crystal, symmetry, system, experiment, theory, remark, result
Zr2GaC, R-3m, -, -, DFT (r2SCAN), -, ρ0λ within the basal plane 13.59 10⁻¹⁶ Ω m²; ρ0λ along c 39.04 10⁻¹⁶ Ω m²
YScS₂, "P4/mmm, No. 123", -, -, revTPSS, -, "density of states N(E) averaged over approximately EF ± 0.4 eV 0.498 states/eV per atom; E_mix (ref. ScS and YS, both Fm3̄m) 38.68 meV atom⁻¹"
RuPtGa2, Fm-3m, -, -, vdW-DF-C09, doubtful, average vF 4.283 10⁵ m/s
CaAuPtGe₂, "I4̄m2, No. 119", -, -, PET-OMAD-S (machine-learned potential), -, VRH shear modulus G 16.90 GPa; Young's modulus (Voigt–Reuss–Hill average) 47.88 GPa; elastic tensor component C11 141.0 GPa; elastic tensor component C12 53.37 GPa; elastic tensor component C13 81.25 GPa; elastic tensor component C33 158.0 GPa
K2Pd3Te4, Fmmm, -, -, HLE17, -, average electron effective mass 0.55 mₑ
B1 lead selenide, -, shear strain of +1.8% between the [001] and [110] directions, unstrained PbSe (Fm-3m): zone-centre TO phonon 44 cm⁻¹ (300 K), hybrid DFT (HSE06), without LO-TO splitting, maximum zone-center phonon frequency (no LO-TO splitting) 35 cm^-1
AlBP₂, "Pmn2₁, No. 31", -, -, DFT (r2SCAN), without LO-TO splitting, maximum zone-center phonon frequency (no LO-TO splitting) 684 cm^-1
SrAg₂GeP, "I4mm, No. 107", -, -, SCAN, -, density of states N(E) averaged over approximately EF ± 0.2 eV 0.204 states/eV per atom
K₂AgAuTe₂, "P6̄m2, No. 187", -, -, DFT (r2SCAN), without LO-TO splitting, maximum zone-center phonon frequency (no LO-TO splitting) 145 cm^-1
Zr₄Au₃In, "P4/mmm, No. 123", -, -, hybrid DFT (HSE06), without LO-TO splitting, maximum zone-center phonon frequency (no LO-TO splitting) 210 cm^-1
Cs₆H₄IBr, "C2/m, No. 12", -, -, hybrid DFT (HSE06), doubtful: it includes the strain energy of another functional's geometry, "E_mix (ref. Cs₃H₂Br and Cs₃H₂I, both P3̄m1) 2.479 meV atom⁻¹"
SrInZn₂Ga, "Imm2, No. 44", -, -, DFT (PBEsol), -, density of states N(E) averaged over approximately EF ± 0.2 eV 0.346 states/eV per atom; VRH shear modulus G 32.96 GPa; Young's modulus (Voigt–Reuss–Hill average) 82.70 GPa; polarization-averaged intraband plasma energy 5.674 eV; orientationally averaged ρλ figure of merit 13.76 10⁻¹⁶ Ω m²; Poisson's ratio (Hill) 0.255